Computed values

TlRu(SO₄)₂ (R3̄) by r2SCAN meta-GGA => electrons per atom (filled shells, S 3p) 1.2, band centre from the valence band top (filled shells, S 3p) -8.10 eV, electrons per atom (filled shells, O 2p) 4.8, band centre from the valence band top (filled shells, O 2p) -4.91 eV
Ba₂LaGaSe₅ (P1̄) by r²SCAN+rVV10 => electrons per atom (filled shells, Ba 5p) 6.0, band centre from the valence band top (filled shells, Ba 5p) -12.31 eV, electrons per atom (filled shells, La 5d) 1.8, electrons per atom (filled shells, La 4f) 0.2, band centre from the valence band top (filled shells, La 4f) -0.88 eV, electrons per atom (filled shells, Ga 4s) 1.0
SrLa₃Fe₄O₁₂ (Pm) by r²SCAN+U => electrons per atom (filled shells, O 2p) 5.0, band centre from the Fermi level (filled shells, O 2p) -2.87 eV
InW2O2F6 (Cm) by r²SCAN+U => electrons per atom (filled shells, O 2p) 4.8, band centre from the Fermi level (filled shells, O 2p) -5.29 eV, electrons per atom (filled shells, F 2p) 5.5, band centre from the Fermi level (filled shells, F 2p) -6.06 eV
Zr₃CuAl₃Ge₂ (P6̄2m) by r2SCAN meta-GGA => electrons per atom (filled shells, Zr 4d) 3.3, band centre from the Fermi level (filled shells, Zr 4d) -2.56 eV, electrons per atom (filled shells, Cu 3d) 9.7, band centre from the Fermi level (filled shells, Cu 3d) -4.49 eV, electrons per atom (filled shells, Al 3p) 2.2, band centre from the Fermi level (filled shells, Al 3p) -4.12 eV
La₂Pd₃AuAs₄ (P4̄m2) by r2SCAN meta-GGA => electrons per atom (filled shells, La 5d) 2.1, band centre from the Fermi level (filled shells, La 5d) -3.00 eV, electrons per atom (filled shells, La 4f) 0.2, band centre from the Fermi level (filled shells, La 4f) -1.92 eV, electrons per atom (filled shells, Pd 4d) 9.2, band centre from the Fermi level (filled shells, Pd 4d) -3.69 eV
Ti₆ZnIn₃ (P2₁/m) by r2SCAN meta-GGA => electrons per atom (filled shells, Ti 3d) 3.0, band centre from the Fermi level (filled shells, Ti 3d) -1.28 eV, electrons per atom (filled shells, Zn 3d) 9.9, band centre from the Fermi level (filled shells, Zn 3d) -7.32 eV, electrons per atom (filled shells, In 5s) 1.2, band centre from the Fermi level (filled shells, In 5s) -6.26 eV
KSrAs (Pnma) by r²SCAN+rVV10 => electrons per atom (filled shells, K 3p) 6.0, band centre from the valence band top (filled shells, K 3p) -14.28 eV, electrons per atom (filled shells, As 4s) 1.8, band centre from the valence band top (filled shells, As 4s) -8.57 eV, electrons per atom (filled shells, As 4p) 4.9, band centre from the valence band top (filled shells, As 4p) -0.49 eV
BaLa2O4 (Pnma) by r2SCAN meta-GGA => electrons per atom (filled shells, O 2p) 4.9, band centre from the valence band top (filled shells, O 2p) -1.12 eV
Pb₂Cu(BO₃)₂ (P2₁/c) by r²SCAN+U => electrons per atom (filled shells, Pb 6s) 1.9, band centre from the valence band top (filled shells, Pb 6s) -5.41 eV, electrons per atom (filled shells, Pb 6p) 0.9, band centre from the valence band top (filled shells, Pb 6p) -3.20 eV, electrons per atom (filled shells, Cu 3d) 9.2, band centre from the valence band top (filled shells, Cu 3d) -3.60 eV
CuAu2Zn6 (C2/m) by r2SCAN meta-GGA => electrons per atom (filled shells, Cu 3d) 9.8, band centre from the Fermi level (filled shells, Cu 3d) -3.18 eV, electrons per atom (filled shells, Au 5d) 9.8, band centre from the Fermi level (filled shells, Au 5d) -5.62 eV, electrons per atom (filled shells, Zn 3d) 10, band centre from the Fermi level (filled shells, Zn 3d) -8.04 eV
RbZnScF₆ (Imma) by r2SCAN meta-GGA => electrons per atom (filled shells, F 2p) 5.7, band centre from the valence band top (filled shells, F 2p) -2.97 eV
Cu₃MnGa₂Se₆ (Fdd2) by r2SCAN meta-GGA => electrons per atom (filled shells, Ga 4p) 1.7, electrons per atom (filled shells, Se 4p) 4.7, band centre from the Fermi level (filled shells, Se 4p) -3.42 eV
Ni2RhCu (I4/mmm) by r2SCAN meta-GGA => electrons per atom (filled shells, Ni 3d) 8.8, band centre from the Fermi level (filled shells, Ni 3d) -2.07 eV, electrons per atom (filled shells, Rh 4d) 8.4, band centre from the Fermi level (filled shells, Rh 4d) -2.99 eV, electrons per atom (filled shells, Cu 3d) 9.7, band centre from the Fermi level (filled shells, Cu 3d) -3.04 eV
YZrCu6 (Pmm2) by r2SCAN meta-GGA => electrons per atom (filled shells, Y 4d) 2.4, band centre from the Fermi level (filled shells, Y 4d) -2.46 eV, electrons per atom (filled shells, Zr 4d) 3.4, band centre from the Fermi level (filled shells, Zr 4d) -2.33 eV, electrons per atom (filled shells, Cu 3d) 9.7, band centre from the Fermi level (filled shells, Cu 3d) -3.20 eV
CaIn₄Bi₂ (P2₁/c) by r²SCAN+rVV10 => electrons per atom (filled shells, Bi 6p) 3.4, band centre from the Fermi level (filled shells, Bi 6p) -2.55 eV
double perovskite La₂ZnIrO₆ by r2SCAN meta-GGA => electrons per atom (filled shells, Ir 5d) 6.7, band centre from the valence band top (filled shells, Ir 5d) -3.44 eV, electrons per atom (filled shells, O 2p) 4.9, band centre from the valence band top (filled shells, O 2p) -3.80 eV
ZrNiRhPd (Pmmm) by r2SCAN meta-GGA => electrons per atom (filled shells, Zr 4d) 3.0, band centre from the Fermi level (filled shells, Zr 4d) -3.02 eV, electrons per atom (filled shells, Ni 3d) 8.8, band centre from the Fermi level (filled shells, Ni 3d) -1.65 eV, electrons per atom (filled shells, Rh 4d) 8.4, band centre from the Fermi level (filled shells, Rh 4d) -2.59 eV
La2PtGa7 (P-4m2) by r2SCAN meta-GGA => electrons per atom (filled shells, La 5d) 2.1, band centre from the Fermi level (filled shells, La 5d) -2.60 eV, electrons per atom (filled shells, La 4f) 0.2, band centre from the Fermi level (filled shells, La 4f) -1.68 eV, electrons per atom (filled shells, Pt 5d) 9.0, band centre from the Fermi level (filled shells, Pt 5d) -3.36 eV
Ag₂GeSbS₄ (Pmn2₁) by r2SCAN meta-GGA => electrons per atom (filled shells, Ag 4d) 9.8, band centre from the Fermi level (filled shells, Ag 4d) -4.25 eV, electrons per atom (filled shells, Ge 4s) 1.2, band centre from the Fermi level (filled shells, Ge 4s) -11.35 eV, electrons per atom (filled shells, Ge 4p) 2.2, electrons per atom (filled shells, Sb 5s) 1.9
HgMnO₃ (P1̄) by r²SCAN+U => electrons per atom (filled shells, Hg 5d) 9.9, band centre from the valence band top (filled shells, Hg 5d) -5.17 eV, electrons per atom (filled shells, Mn 3d) 4.8, band centre from the valence band top (filled shells, Mn 3d) -3.64 eV, electrons per atom (filled shells, O 2p) 5.0, band centre from the valence band top (filled shells, O 2p) -2.78 eV
La₄CoCu₃ (Pmm2) by r2SCAN meta-GGA => electrons per atom (filled shells, Cu 3d) 9.7, band centre from the Fermi level (filled shells, Cu 3d) -3.25 eV
Cu2ScGaO4 (P-3m1) by r2SCAN meta-GGA => electrons per atom (filled shells, Ga 4p) 0.8, band centre from the valence band top (filled shells, Ga 4p) -5.37 eV, electrons per atom (filled shells, O 2p) 5.0, band centre from the valence band top (filled shells, O 2p) -4.53 eV
C₇H₉NO (P2₁/c) by r²SCAN+rVV10 => electrons per atom (filled shells, C 2p) 2.8, band centre from the valence band top (filled shells, C 2p) -5.34 eV, electrons per atom (filled shells, H 1s) 0.6, band centre from the valence band top (filled shells, H 1s) -6.44 eV, electrons per atom (filled shells, O 2p) 4.7, band centre from the valence band top (filled shells, O 2p) -5.49 eV